DFT results

## Ni<sub>2</sub>TlSe<sub>2</sub> (I4/mmm, #139), Se<sub>Ni</sub><sup>×</sup>, 25-atom cell
r2SCAN meta-GGA results
average outward displacement of the defect's nearest neighbors: 0.483 Å
greatest distance moved by any host atom: 0.762 Å

## ZrSn<sub>4</sub>S<sub>10</sub>, freestanding sheet
HISS results
valence band maximum below the vacuum level: 7.75 eV

## Sc<sub>6</sub>Ag<sub>5</sub>Sn (Immm, #71)
rev-vdW-DF2 results
density of states within about 0.4 eV of the Fermi energy: 1.037 states/eV per atom

## Ta<sub>2</sub>Mo<sub>13</sub> (P-1, #2), Ta<sub>Mo</sub><sup>×</sup> (site 1 of 7), 30-atom cell
HSE06 hybrid DFT results
density of states within about 0.4 eV of the Fermi energy: 0.396 states/eV per atom

## (100)-oriented Rb<sub>3</sub>AuI<sub>2</sub> surface (I4/mmm, #139), 10.2 Å film
DFT (PBEsol) results
valence band maximum below the vacuum level: 4.97 eV

## Pt6NiZn2 (Fmmm)
DFT (PBEsol) results
frequency of the lowest Γ-point optical mode (negative values denote imaginary frequencies): 91.26 cm-1

## Sc<sub>2</sub>IrAl (Fm-3m, #225), Va<sub>Sc</sub><sup>×</sup>, 32-atom cell
r2SCAN meta-GGA results
density of states within about 0.4 eV of the Fermi energy: 0.505 states/eV per atom

## B2 NiAl (Pm-3m, #221), Zn<sub>Al</sub>, 25% Zn
DFT (PBEsol) results
density of states within about 0.4 eV of the Fermi energy: 0.492 states/eV per atom

## RhPt<sub>3</sub>Al<sub>4</sub> (R3, #146), Rh<sub>Pt</sub><sup>×</sup>, 32-atom cell
HISS results
density of states within about 0.4 eV of the Fermi energy: 0.365 states/eV per atom

## Ca<sub>2</sub>Pt<sub>7</sub>ZnP<sub>3</sub> (I-4m2, #119)
HSEsol results
density of states within about 0.4 eV of the Fermi energy: 0.236 states/eV per atom

## (11-20)-oriented MgCuS<sub>2</sub> surface (P3m1, #156), 3.8 Å film
r2SCAN meta-GGA results
average nearest-neighbor distance: 2.393 Å
geometric slab thickness excluding atomic radii: 1.629 Å
shortest interatomic contact: 2.353 Å

## Ga4NP2As (Cm), Si substituting for N, 1 in 4
r2SCAN meta-GGA results
ΔE<sub>sub</sub>: 1.07 eV

## (11-20)-oriented RhSn surface (P6<sub>3</sub>/mmc, #194), 7.8 Å film
r2SCAN meta-GGA results
surface energy σ: 1.43 J/m²

## (11-20)-oriented Cd<sub>5</sub>S<sub>4</sub>Se surface (R-3m, #166), 7.7 Å film
r2SCAN+D4 results
surface energy σ: 0.79 J/m²

## Zr5TaIr2 (P-4m2)
PET-OMat-S (machine-learned potential) results
E<sub>form</sub>: -0.44 eV atom⁻¹

## (010)-oriented CsAuS surface (Cmcm, #63), 8.4 Å film
TM results
valence band maximum below the vacuum level: 3.95 eV

## LaAl<sub>2</sub>Sn<sub>2</sub> (Fmmm, #69)
HSE12s+SOC results
mean atomic volume: 25.2 Å^3/atom

## NbCoGe (Pnma, #62)
DFT (PBEsol) results
mean atomic volume: 13.7 Å^3/atom

## (10-10)-oriented NiWP<sub>2</sub> surface (P6<sub>3</sub>/mmc, #194), 5.7 Å film
DFT-LDA results
remark: doubtful: it includes the strain energy of another functional's geometry
surface energy σ: 2.23 J/m²

## zinc-blende GeC (F-43m)
LAK results
mean atomic volume: 12.4 Å^3/atom

## (11-20)-oriented CaSn<sub>2</sub>Te<sub>3</sub> surface (P-3m1, #164), 4.5 Å film
HISS results
electron affinity (EA): 2.98 eV

## melilite-type Sr<sub>2</sub>CdGe<sub>2</sub>OS<sub>6</sub>
HSE06 hybrid DFT results
mean atomic volume: 24.4 Å^3/atom

## (010)-oriented CuInSTe surface (Cc, #9), 4.1 Å film
r2SCAN meta-GGA results
electron affinity (EA): 3.64 eV

## C<sub>3</sub>N<sub>2</sub>H<sub>4</sub>I (C2/m, #12)
HSE06+D3 results
cell parameter a: 13.79 Å
lattice parameter b: 7.493 Å
c lattice constant: 5.225 Å
crystallographic density D<sub>x</sub>: 2.531 g/cm^3
average nearest-neighbor distance: 1.256 Å
β (conventional cell): 108.6 deg

## Ba2ZnBi2 (Cmc21), Te substituting for Bi (8-fold site), 1 in 12
r2SCAN meta-GGA results
cell parameter a: 4.910 Å
lattice parameter b: 18.48 Å
c lattice constant: 8.612 Å
⟨d<sub>NN</sub>⟩ (dopant site, 2-fold coordination): 3.484 Å
relative change in volume per atom: 1.198 %

## Mn3FeSe4F4 (P3m1)
TM results
remark: doubtful: it includes the strain energy of another functional's geometry
E<sub>form</sub>: -1.19 eV atom⁻¹

## Nb<sub>3</sub>Rh (Fm-3m, #225), Va<sub>Rh</sub><sup>×</sup>, 32-atom cell
optPBE-vdW results
density of states within about 0.4 eV of the Fermi energy: 0.751 states/eV per atom

## β-Cu<sub>3</sub>V<sub>2</sub>O<sub>8</sub>, Ag<sub>Cu</sub> (site 2 of 2), 1 in 6
DFT (PBEsol) results
remark: not the ground state; doubtful: the moment doesn't fit the electron count, so bands are partly filled on this k-mesh
density of states within about 0.4 eV of the Fermi energy: 0.282 states/eV per atom
spin polarisation near the Fermi level: -14.84 %
total spin moment per cell: 3.859 Bohr magnetons
largest atomic spin magnetic moment: 0.555 Bohr magnetons

## Cs2Rb2OAt2 (I4/mmm), (100) surface, 14.2 Å film
r2SCAN+D4 results
calculated E<sub>g</sub> (direct): 1.138 eV

## (11-20)-oriented CdZn<sub>2</sub>Se<sub>2</sub>Te surface (P3m1, #156), 6.3 Å film
HISS+SOC results
calculated band gap: 2.81 eV

## (001)-oriented Au<sub>3</sub>Ag<sub>7</sub> surface (C2/m, #12), 14.3 Å film
HSE06 hybrid DFT results
remark: doubtful
density of states within about 0.2 eV of the Fermi energy: 0.262 states/eV per atom

## FeNi5 (Cmmm)
HSE06 hybrid DFT results
remark: doubtful: it includes the strain energy of another functional's geometry
E<sub>form</sub>: -0.16 eV atom⁻¹